Relaxed structures from a DFT study of interstitial H near the interface of SiO2 on the polar faces of Al0.25Ga0.75N

They can include metastable forms and reference structures, such as a clean host or a free molecule. Learned potentials proposed many of the starting structures, and made any amorphous part.

A periodic cell (Al20Ga59H7N75O73Si33, net moment 1 μB), relaxed in HSE06:
267
Lattice="11.4786 0 0 -0.4415 11.4701 0 0.8757 -0.6175 24.9292" pbc="T T T"
N 8.523 7.166 0.5
N 2.343 8.826 0.467
N 4.661 11.063 0.598
N 9.447 4.149 0.688
N 3.334 5.706 0.732
N 0.203 6.434 0.721
N 5.449 7.932 0.704
N 6.274 4.885 0.753
N 1.929 0.414 0.884
N 10.416 1.126 0.935
N 7.268 1.901 0.875
N 1.078 3.386 0.859
N 10.795 9.554 0.855
N 7.822 10.327 0.873
N 4.176 2.683 0.955
Ga 10.335 7.703 1.238
Ga 4.132 9.301 1.231
Ga 3.789 0.841 1.33
Ga 8.069 5.393 1.253
Ga 1.964 7.025 1.281
Ga 7.255 8.51 1.313
Al 1.097 10.059 1.281
Ga 6.828 0.085 1.361
Ga 9.059 2.387 1.411
Ga 2.833 3.962 1.434
Ga 11.198 4.689 1.35
Al 5.059 6.167 1.384
Al 9.533 10.85 1.445
Al 0.636 1.649 1.465
Ga 5.949 3.163 1.504
N 8.093 5.436 3.239
N 10.335 7.711 3.215
N 4.163 9.224 3.23
N 1.162 9.975 3.202
N 6.826 0.084 3.31
N 3.784 0.848 3.299
N 0.684 1.639 3.326
N 11.228 4.682 3.293
N 5.062 6.211 3.285
N 2.03 7.007 3.264
N 7.215 8.475 3.26
N 9.508 10.788 3.315
N 9.033 2.399 3.352
N 5.963 3.197 3.414
N 2.864 3.99 3.367
Ga 2.005 0.32 3.877
Ga 10.385 1.118 3.93
Ga 9.452 4.202 3.931
Al 6.381 4.966 3.916
Al 3.317 5.742 3.912
Ga 0.226 6.472 3.88
Ga 8.575 7.208 3.883
Al 5.479 7.983 3.867
Al 2.444 8.753 3.888
Ga 10.846 9.491 3.862
Ga 7.721 10.269 3.903
Ga 4.63 11.013 3.928
Ga 7.27 1.87 3.965
Ga 4.179 2.649 3.953
Ga 1.088 3.429 3.953
N 2.007 0.331 5.82
N 6.403 4.958 5.809
N 3.299 5.747 5.815
N 8.604 7.225 5.829
N 5.484 8.018 5.78
N 2.482 8.732 5.818
N 10.856 9.499 5.81
N 10.395 1.108 5.863
N 7.266 1.835 5.895
N 4.182 2.642 5.893
N 1.065 3.433 5.884
N 9.518 4.205 5.877
N 0.268 6.438 5.853
N 7.7 10.303 5.854
N 4.666 10.997 5.896
Al 2.003 6.981 6.429
Ga 10.383 7.725 6.448
Ga 9.51 10.773 6.434
Al 6.845 0.081 6.461
Ga 3.761 0.833 6.477
Ga 0.692 1.611 6.478
Ga 9.057 2.387 6.457
Ga 5.971 3.174 6.483
Ga 2.846 3.951 6.459
Al 11.259 4.687 6.463
Ga 8.155 5.451 6.515
Ga 5.085 6.226 6.476
Ga 7.266 8.494 6.453
Al 4.216 9.242 6.462
Ga 1.138 10.024 6.458
N 6.855 0.107 8.348
N 2.022 6.972 8.34
N 3.744 0.875 8.434
N 0.744 1.564 8.422
N 9.063 2.37 8.376
N 5.947 3.206 8.437
N 2.883 3.915 8.395
N 11.27 4.657 8.352
N 10.374 7.74 8.385
N 7.256 8.458 8.398
N 4.276 9.215 8.408
N 1.173 10.086 8.421
N 9.531 10.758 8.361
N 8.119 5.421 8.471
N 5.148 6.209 8.457
Al 4.192 2.667 8.926
Ga 10.4 1.085 8.972
Ga 7.296 1.895 9.018
Ga 1.11 3.375 9.05
Ga 9.502 4.144 9.027
Ga 3.361 5.682 9.022
Ga 0.217 6.453 8.957
Ga 2.458 8.759 8.956
Ga 10.869 9.517 9.044
Ga 7.747 10.265 8.96
Ga 4.666 11.071 8.98
Al 2.037 0.353 9.08
Al 6.4 4.926 9.123
Ga 8.617 7.223 9.085
Al 5.578 7.949 9.059
N 4.161 2.704 10.756
N 10.409 1.119 10.866
N 9.518 4.078 10.943
N 0.285 6.475 10.882
N 7.755 10.265 10.851
N 7.336 1.898 10.974
N 1.07 3.296 11.015
N 3.303 5.719 10.994
N 8.645 7.22 11.025
N 5.551 7.989 11.019
N 2.524 8.707 10.972
N 10.948 9.52 10.97
N 4.646 11.033 10.984
N 2.058 0.376 11.058
N 6.382 4.904 11.091
Al 1.997 6.957 11.237
Al 4.257 9.26 11.252
Ga 6.931 0.084 11.528
Ga 3.884 0.987 11.528
Al 0.61 1.522 11.537
Ga 11.275 4.674 11.54
Al 9.112 2.324 11.555
Ga 5.89 3.051 11.554
Ga 2.844 3.886 11.624
Ga 8.232 5.392 11.627
Ga 9.53 10.77 11.571
Ga 10.44 7.747 11.709
Ga 7.375 8.547 11.677
Ga 1.206 10.008 11.68
Ga 5.06 6.198 11.783
O 5.015 1.953 13.015
H 2.902 3.837 13.149
H 10.59 7.847 13.234
O 6.997 -0.04 13.303
O 11.674 0.853 13.304
O 9.348 2.005 13.252
O 11.358 5.146 13.283
O 8.66 5.226 13.363
O 7.519 8.943 13.458
O 1.64 9.889 13.476
O 4.919 6.192 13.613
H 0.873 0.351 13.783
Si 10.101 0.956 14.175
Si 10.038 5.257 14.183
Si 7.374 10.374 14.188
O 3.112 7.825 14.459
O 8.856 11.064 14.539
Si 5.097 2.3 14.621
O 6.271 3.444 14.716
Si 2.582 9.352 14.677
O 3.909 10.296 14.692
Si 4.005 6.513 14.902
O 3.631 2.798 15.107
O 10.076 4.024 15.22
O 2.908 5.333 15.181
O 10.013 6.574 15.158
O 5.474 1.04 15.542
O 6.452 10.254 15.533
O 10.692 1.521 15.559
O 1.083 3.363 15.719
Si 2.625 3.863 15.801
O 7.624 5.671 15.81
Si 4.988 10.906 15.753
Si 6.987 4.166 15.994
Si 11.009 3.041 16.052
O 1.842 9.444 16.093
Si 8.837 6.71 16.241
O 4.855 6.73 16.314
O 8.541 8.305 16.474
O 8 3.112 16.679
O 10.831 9.677 16.663
O 5.767 4.394 17.035
O 4.46 10.572 17.242
Si 0.813 9.371 17.316
Si 9.355 9.444 17.302
O 2.919 3.891 17.364
O 8.474 10.786 17.519
O 10.476 3.13 17.594
Si 5.43 5.87 17.608
O 9.314 6.2 17.704
Si 8.899 3.023 18.032
O 0.88 7.905 18.026
O 6.775 6.353 18.43
O 1.229 10.525 18.39
O 4.276 5.689 18.721
Si 5.14 -0.465 18.783
Si 8.275 0.057 18.829
O 8.642 1.621 18.77
Si 3.038 4.64 18.766
O 9.738 9 18.821
O 6.701 -0.144 18.928
Si 8.268 5.821 18.881
O 8.392 4.206 19.032
O 4.332 0.914 19.068
O 1.715 5.525 19.054
Si 1.25 7.044 19.357
O 4.254 9.765 19.747
O 3.288 3.424 19.79
Si 1.52 -0.372 19.907
O 2.005 1.161 20.099
Si 3.489 1.853 20.096
O 2.483 7.796 20.073
O 8.756 6.515 20.249
Si 9.759 9.9 20.175
O 8.461 10.847 20.165
O 11.435 6.902 20.327
O 11.014 10.908 20.324
Si 3.146 9.108 20.736
O 1.987 10.225 20.916
Si 10.018 7.153 21.04
O 9.801 8.742 21.286
O 4.337 1.888 21.471
O 5.827 -0.241 22.077
O 3.631 8.667 22.229
O 10.009 6.471 22.532
Si 5.256 1.166 22.567
O 5.389 4.228 23.222
O 6.136 8.644 23.183
O 11.481 4.323 23.28
O 1.591 7.305 23.277
O 10.263 1.923 23.382
O 6.438 1.957 23.351
O 8.804 4.091 23.404
O 2.789 4.685 23.365
O 7.388 6.25 23.423
O 1.585 0.854 23.52
Ga 6.046 10.389 23.522
O 8.236 -0.566 23.593
O 4.673 6.628 23.569
O 8.71 8.325 23.634
Si 2.744 8.363 23.572
O 10.362 10.331 23.644
O 4.159 0.646 23.721
Ga 7.04 3.719 23.726
Ga 1.233 5.565 23.695
Si 8.939 6.739 23.704
O 2.051 9.845 23.732
Si 10.243 3.465 23.801
Ga 11.316 0.578 23.884
Si 4.234 5.08 23.862
Si 6.152 7.245 23.861
Si 8.89 9.853 24.035
Si 2.76 -0.066 24.055
H 8.111 1.249 24.781
H 1.985 2.751 24.765
H 11.618 9.035 24.765
H 5.147 2.093 24.87

A periodic cell (Al20Ga59H7N75O73Si33, charge -1), relaxed in HSE06:
267
Lattice="11.4786 0 0 -0.4415 11.4701 0 0.8757 -0.6175 24.9292" pbc="T T T"
N 2.269 8.842 0.429
N 8.462 7.188 0.489
N 4.587 11.059 0.574
N 9.365 4.162 0.664
N 6.207 4.895 0.726
N 3.263 5.718 0.697
N 0.126 6.448 0.68
N 5.394 7.93 0.671
N 0.998 3.396 0.831
N 10.72 9.564 0.823
N 7.744 10.32 0.825
N 1.839 0.412 0.855
N 10.334 1.142 0.914
N 7.183 1.906 0.852
N 4.094 2.699 0.942
Ga 7.993 5.411 1.237
Ga 1.886 7.032 1.243
Ga 10.261 7.714 1.219
Ga 4.06 9.296 1.201
Ga 6.755 0.086 1.336
Ga 3.705 0.849 1.295
Ga 11.117 4.701 1.317
Ga 7.182 8.514 1.298
Al 1.015 10.064 1.266
Al 0.554 1.659 1.443
Ga 8.97 2.398 1.386
Ga 2.749 3.978 1.411
Al 4.984 6.173 1.359
Al 9.449 10.858 1.409
Ga 5.869 3.173 1.486
N 7.987 5.451 3.217
N 1.929 7.014 3.223
N 10.229 7.72 3.187
N 7.111 8.486 3.236
N 4.061 9.227 3.193
N 1.057 9.984 3.175
N 6.723 0.093 3.278
N 3.681 0.858 3.263
N 0.582 1.651 3.3
N 8.923 2.412 3.323
N 2.763 4.003 3.339
N 11.123 4.695 3.258
N 4.961 6.22 3.255
N 9.395 10.799 3.276
N 5.86 3.21 3.392
Al 5.374 7.989 3.848
Ga 10.732 9.504 3.831
Ga 1.904 0.331 3.854
Ga 10.274 1.13 3.895
Ga 7.16 1.878 3.949
Ga 4.073 2.658 3.931
Ga 0.984 3.445 3.927
Ga 9.345 4.215 3.902
Al 6.271 4.978 3.905
Al 3.215 5.753 3.892
Ga 0.122 6.484 3.853
Ga 8.465 7.222 3.868
Al 2.337 8.758 3.856
Ga 7.61 10.278 3.887
Ga 4.523 11.021 3.899
N 1.881 0.343 5.792
N 10.257 1.121 5.819
N 9.388 4.221 5.841
N 6.268 4.972 5.793
N 3.178 5.759 5.789
N 0.138 6.455 5.816
N 8.463 7.243 5.809
N 5.355 8.025 5.752
N 2.348 8.737 5.768
N 10.71 9.513 5.766
N 7.558 10.312 5.831
N 7.131 1.844 5.877
N 4.056 2.65 5.866
N 0.944 3.454 5.851
N 4.534 11.007 5.858
Ga 0.552 1.629 6.431
Ga 8.923 2.405 6.429
Ga 2.729 3.965 6.446
Al 11.128 4.704 6.431
Al 1.877 6.99 6.407
Ga 10.244 7.739 6.419
Al 4.077 9.249 6.431
Ga 0.996 10.024 6.411
Ga 9.366 10.789 6.401
Al 6.702 0.089 6.453
Ga 3.638 0.842 6.465
Ga 5.836 3.19 6.479
Ga 8.021 5.464 6.495
Ga 4.954 6.245 6.488
Ga 7.118 8.508 6.462
N 6.683 0.109 8.338
N 8.907 2.397 8.34
N 11.121 4.676 8.308
N 1.877 6.975 8.302
N 10.205 7.753 8.345
N 4.104 9.218 8.335
N 0.981 10.08 8.346
N 9.352 10.782 8.318
N 3.597 0.88 8.422
N 0.568 1.591 8.36
N 5.797 3.228 8.428
N 2.759 3.927 8.38
N 7.968 5.436 8.438
N 7.074 8.479 8.411
N 4.999 6.234 8.47
Ga 10.231 1.106 8.93
Al 4.055 2.678 8.943
Ga 0.067 6.477 8.914
Ga 2.296 8.784 8.946
Al 1.842 0.345 8.976
Ga 7.143 1.905 8.999
Ga 0.972 3.399 8.998
Ga 9.355 4.171 9.002
Ga 3.209 5.703 9.039
Ga 10.681 9.533 9
Ga 7.582 10.286 8.959
Ga 4.499 11.014 8.994
Al 6.261 4.95 9.135
Ga 8.449 7.232 9.068
Al 5.367 7.997 9.113
N 10.216 1.127 10.829
N 4.029 2.685 10.799
N 11.58 6.507 10.825
N 1.831 0.367 10.874
N 7.195 1.905 10.928
N 0.94 3.334 10.931
N 9.378 4.111 10.914
N 2.256 8.747 10.867
N 10.65 9.56 10.919
N 7.585 10.305 10.865
N 3.139 5.741 11.027
N 8.46 7.225 10.999
N 4.446 10.988 10.986
N 6.263 4.928 11.097
N 5.319 8.046 11.059
Al 1.811 7.003 11.21
Ga 3.615 0.904 11.253
Ga 6.693 0.121 11.503
Al 0.475 1.567 11.468
Al 8.95 2.369 11.525
Ga 11.151 4.698 11.484
Ga 9.334 10.831 11.462
Ga 5.782 3.077 11.594
Ga 2.687 3.888 11.65
Ga 7.162 8.543 11.627
Ga 8.12 5.413 11.679
Ga 10.247 7.767 11.668
Al 3.919 9.241 11.663
Ga 0.93 10.047 11.668
Ga 4.928 6.232 11.8
O 11.668 1.128 13.112
O 5.298 2.173 13.13
O 9.214 2.162 13.227
H 2.755 3.763 13.173
O 11.413 5.177 13.212
H 10.45 7.855 13.186
H 0.845 10.032 13.199
O 6.884 -0.113 13.261
O 3.26 9.1 13.268
O 8.739 5.308 13.385
O 7.551 8.923 13.381
O 4.98 6.211 13.637
O 9.07 11.082 13.63
Si 10.262 1.142 13.891
Si 7.507 10.411 13.973
Si 10.138 5.262 14.179
Si 5.384 2.364 14.721
Si 3.259 9.165 14.879
O 6.483 3.553 14.959
Si 4.351 6.301 15.117
O 3.874 2.686 15.223
O 10.287 4.01 15.195
O 3.146 5.201 15.241
O 10.189 6.55 15.201
O 4.33 10.322 15.151
O 10.654 1.469 15.429
O 3.676 7.724 15.418
O 7.011 10.469 15.519
O 5.889 1.139 15.644
O 1.284 3.2 15.645
Si 2.809 3.729 15.825
O 1.902 9.469 15.764
Si 5.529 11.03 15.933
Si 11.19 2.93 15.951
O 7.966 5.491 16.076
Si 7.318 3.994 16.259
O 5.391 6.213 16.387
Si 9.107 6.634 16.379
O 8.718 8.214 16.599
O 10.96 9.66 16.713
O 8.368 2.888 16.79
Si 1.037 9.378 17.131
O 3.067 3.811 17.401
Si 9.524 9.363 17.421
O 10.841 3.009 17.546
O 6.25 4.074 17.488
O 5.229 10.671 17.472
O 8.62 10.682 17.739
Si 5.823 5.594 17.828
O 9.68 6.199 17.833
O 1.128 7.951 17.953
Si 9.316 2.895 18.112
O 1.543 10.537 18.179
O 7.119 6.201 18.644
Si 3.239 4.62 18.761
O 4.545 5.583 18.805
O 9.939 8.867 18.912
Si 5.557 -0.388 19.015
O 9.157 1.538 18.955
O 1.962 5.579 18.976
Si 8.654 5.725 18.994
Si 8.605 0.036 19.082
O 8.858 4.116 19.091
O 4.596 0.913 19.171
Si 1.503 7.091 19.292
O 7.043 0.073 19.404
Si 1.786 -0.373 19.693
O 3.444 3.438 19.827
O 4.605 9.763 19.842
O 2.162 1.185 19.893
O 2.745 7.851 19.993
Si 3.633 1.864 20.077
O 11.305 10.84 20.14
Si 10.081 9.806 20.225
O 9.1 6.43 20.372
O 11.748 6.875 20.352
O 8.791 10.746 20.372
Si 3.383 9.145 20.715
O 2.262 10.305 20.759
Si 10.354 7.111 21.126
O 10.227 8.703 21.375
O 4.31 1.902 21.539
O 5.766 -0.244 22.108
O 3.666 8.697 22.261
Si 5.223 1.166 22.615
O 10.195 6.481 22.652
O 5.343 4.206 23.207
O 1.572 7.31 23.219
O 6.163 8.635 23.152
O 11.482 4.249 23.277
O 2.745 4.716 23.321
O 6.414 1.948 23.389
O 10.172 1.919 23.365
O 8.765 4.107 23.357
O 7.414 6.267 23.386
O 1.525 0.881 23.493
O 4.681 6.614 23.524
O 8.737 8.342 23.532
Si 2.691 8.393 23.538
Ga 5.996 10.366 23.529
O 8.178 -0.557 23.566
O 10.311 10.362 23.631
O 4.104 0.649 23.749
Ga 7.004 3.727 23.712
Ga 1.174 5.573 23.657
Si 8.967 6.763 23.679
O 1.977 9.867 23.654
Si 10.189 3.463 23.778
Si 4.193 5.085 23.825
Si 6.152 7.234 23.825
Ga 11.257 0.604 23.867
Si 2.688 -0.056 24.029
Si 8.838 9.862 23.99
H 1.901 2.757 24.737
H 11.544 9.044 24.733
H 8.016 1.258 24.759
H 5.067 2.123 24.86

A periodic cell (Al20Ga59H7N75O73Si33, charge -1), relaxed in HSE06:
267
Lattice="11.4786 0 0 -0.4415 11.4701 0 0.8757 -0.6175 24.9292" pbc="T T T"
N 2.259 8.836 0.431
N 8.451 7.182 0.491
N 4.577 11.052 0.576
N 9.354 4.155 0.666
N 6.196 4.888 0.728
N 3.252 5.711 0.698
N 0.115 6.441 0.682
N 5.383 7.923 0.672
N 0.987 3.389 0.832
N 10.71 9.557 0.825
N 7.733 10.313 0.827
N 1.828 0.405 0.857
N 10.324 1.135 0.916
N 7.173 1.899 0.854
N 4.083 2.692 0.944
Ga 7.982 5.404 1.239
Ga 1.876 7.026 1.245
Ga 10.25 7.708 1.221
Ga 4.049 9.289 1.203
Ga 6.744 0.08 1.337
Ga 3.695 0.842 1.297
Ga 11.107 4.695 1.319
Ga 7.171 8.508 1.3
Al 1.004 10.057 1.267
Al 0.544 1.652 1.445
Ga 8.959 2.392 1.388
Ga 2.738 3.971 1.413
Al 4.973 6.166 1.361
Al 9.439 10.852 1.41
Ga 5.858 3.166 1.487
N 7.976 5.444 3.219
N 1.918 7.007 3.225
N 10.219 7.713 3.189
N 7.1 8.48 3.238
N 4.051 9.221 3.195
N 1.046 9.978 3.177
N 6.713 0.086 3.28
N 3.67 0.851 3.265
N 0.571 1.644 3.302
N 8.912 2.405 3.325
N 2.752 3.996 3.341
N 11.113 4.688 3.26
N 4.95 6.213 3.257
N 9.385 10.792 3.278
N 5.85 3.203 3.394
Al 5.363 7.982 3.85
Ga 10.721 9.497 3.833
Ga 1.893 0.324 3.856
Ga 10.263 1.123 3.897
Ga 4.063 2.651 3.933
Ga 0.974 3.438 3.929
Ga 9.335 4.208 3.904
Al 6.261 4.971 3.906
Al 3.204 5.746 3.894
Ga 0.111 6.478 3.855
Ga 8.455 7.216 3.87
Al 2.327 8.751 3.857
Ga 7.599 10.272 3.889
Ga 4.512 11.015 3.901
Ga 7.149 1.871 3.95
N 1.87 0.337 5.793
N 10.246 1.115 5.821
N 9.377 4.214 5.843
N 6.257 4.965 5.795
N 3.167 5.752 5.79
N 0.127 6.448 5.818
N 8.452 7.236 5.811
N 5.344 8.018 5.754
N 2.338 8.73 5.77
N 10.699 9.506 5.768
N 7.547 10.305 5.833
N 7.12 1.837 5.879
N 4.045 2.644 5.868
N 0.933 3.447 5.853
N 4.523 11 5.859
Ga 0.542 1.622 6.433
Ga 8.912 2.398 6.431
Ga 2.718 3.959 6.448
Al 11.118 4.697 6.433
Al 1.866 6.983 6.409
Ga 10.234 7.733 6.421
Al 4.066 9.242 6.432
Ga 0.985 10.017 6.412
Ga 9.355 10.782 6.402
Al 6.691 0.082 6.454
Ga 3.627 0.836 6.467
Ga 5.826 3.183 6.481
Ga 8.011 5.457 6.497
Ga 4.943 6.238 6.49
Ga 7.107 8.502 6.463
N 6.673 0.102 8.339
N 8.896 2.39 8.342
N 11.111 4.669 8.31
N 1.866 6.968 8.303
N 10.194 7.746 8.347
N 4.093 9.211 8.337
N 0.97 10.073 8.347
N 9.341 10.776 8.32
N 3.586 0.873 8.423
N 0.557 1.584 8.362
N 5.787 3.221 8.43
N 2.749 3.92 8.382
N 7.958 5.429 8.44
N 7.064 8.473 8.413
N 4.988 6.228 8.472
Ga 10.221 1.099 8.931
Al 4.044 2.672 8.945
Ga 0.056 6.47 8.916
Ga 2.285 8.777 8.947
Al 1.832 0.338 8.978
Ga 7.132 1.898 9.001
Ga 0.962 3.392 9
Ga 9.344 4.164 9.004
Ga 3.198 5.696 9.04
Ga 10.671 9.526 9.001
Ga 7.572 10.279 8.96
Ga 4.489 11.007 8.996
Al 6.25 4.943 9.137
Ga 8.439 7.226 9.07
Al 5.356 7.99 9.114
N 10.205 1.12 10.83
N 4.019 2.678 10.8
N 11.569 6.5 10.827
N 1.821 0.36 10.875
N 7.184 1.899 10.93
N 0.929 3.328 10.933
N 9.367 4.105 10.916
N 2.246 8.74 10.868
N 10.64 9.553 10.92
N 7.575 10.298 10.867
N 3.128 5.734 11.028
N 8.449 7.218 11
N 4.435 10.981 10.987
N 6.252 4.921 11.099
N 5.308 8.039 11.06
Al 1.801 6.996 11.211
Ga 3.604 0.897 11.254
Ga 6.682 0.114 11.505
Al 0.464 1.56 11.47
Al 8.94 2.363 11.527
Ga 11.14 4.691 11.486
Ga 9.324 10.824 11.464
Ga 5.771 3.07 11.596
Ga 7.151 8.536 11.628
Ga 2.676 3.881 11.651
Ga 8.109 5.406 11.681
Ga 10.236 7.761 11.67
Al 3.908 9.233 11.664
Ga 0.92 10.04 11.67
Ga 4.918 6.225 11.801
O 11.657 1.12 13.114
O 5.287 2.166 13.132
O 9.204 2.155 13.229
H 2.744 3.756 13.175
O 11.404 5.17 13.213
H 10.437 7.851 13.188
H 0.836 10.023 13.2
O 6.873 -0.119 13.263
O 3.25 9.093 13.269
O 8.729 5.302 13.387
O 7.539 8.916 13.383
O 4.97 6.205 13.639
O 9.06 11.075 13.632
Si 10.252 1.134 13.892
Si 7.497 10.404 13.975
Si 10.129 5.255 14.181
Si 5.373 2.357 14.723
Si 3.248 9.158 14.88
O 6.472 3.546 14.961
Si 4.34 6.294 15.118
O 3.863 2.679 15.225
O 10.276 4.002 15.197
O 3.135 5.194 15.242
O 10.18 6.541 15.205
O 4.319 10.316 15.152
O 10.644 1.461 15.431
O 3.665 7.717 15.42
O 7.001 10.462 15.521
O 5.879 1.133 15.645
O 1.274 3.193 15.647
Si 2.798 3.723 15.826
O 1.892 9.462 15.765
Si 5.518 11.024 15.935
Si 11.18 2.922 15.953
O 7.956 5.484 16.078
Si 7.307 3.987 16.261
O 5.38 6.206 16.389
Si 9.096 6.627 16.381
O 8.708 8.207 16.6
O 10.951 9.652 16.714
O 8.357 2.882 16.792
Si 1.027 9.371 17.133
O 3.057 3.805 17.403
Si 9.515 9.356 17.422
O 10.83 3.002 17.548
O 6.24 4.068 17.49
O 5.217 10.664 17.473
O 8.611 10.675 17.739
Si 5.813 5.588 17.83
O 9.669 6.193 17.836
O 1.119 7.944 17.955
Si 9.305 2.888 18.114
O 1.533 10.53 18.181
O 7.108 6.194 18.646
Si 3.229 4.613 18.762
O 4.534 5.578 18.806
O 9.93 8.861 18.913
Si 5.546 -0.396 19.017
O 9.146 1.532 18.957
O 1.951 5.572 18.978
Si 8.643 5.718 18.997
Si 8.595 0.028 19.083
O 8.847 4.11 19.093
O 4.587 0.907 19.174
Si 1.492 7.084 19.294
O 7.033 0.066 19.403
Si 1.776 -0.379 19.695
O 3.435 3.431 19.828
O 4.595 9.755 19.843
O 2.152 1.179 19.895
O 2.734 7.844 19.996
Si 3.623 1.857 20.079
O 11.295 10.834 20.143
Si 10.071 9.799 20.227
O 9.089 6.424 20.374
O 11.737 6.868 20.354
O 8.78 10.739 20.373
Si 3.372 9.138 20.717
O 2.252 10.298 20.761
Si 10.343 7.104 21.128
O 10.216 8.697 21.377
O 4.299 1.895 21.541
O 5.756 -0.25 22.109
O 3.655 8.691 22.263
Si 5.212 1.159 22.617
O 10.185 6.475 22.654
O 5.333 4.2 23.209
O 1.562 7.303 23.221
O 6.153 8.628 23.154
O 11.471 4.243 23.279
O 2.734 4.709 23.323
O 6.402 1.941 23.391
O 10.162 1.913 23.367
O 8.754 4.1 23.359
O 7.403 6.261 23.388
O 1.514 0.874 23.494
O 4.67 6.608 23.526
O 8.726 8.336 23.533
Si 2.681 8.386 23.54
Ga 5.986 10.359 23.53
O 8.167 -0.564 23.569
O 10.3 10.356 23.633
Ga 6.993 3.721 23.714
Ga 1.163 5.567 23.659
Si 8.956 6.756 23.681
O 1.966 9.86 23.656
O 4.094 0.64 23.75
Si 10.178 3.456 23.78
Si 4.183 5.078 23.827
Si 6.141 7.227 23.827
Ga 11.246 0.597 23.868
Si 2.677 -0.063 24.031
Si 8.828 9.856 23.992
H 1.891 2.751 24.739
H 11.533 9.037 24.735
H 8.005 1.252 24.76
H 5.057 2.116 24.862
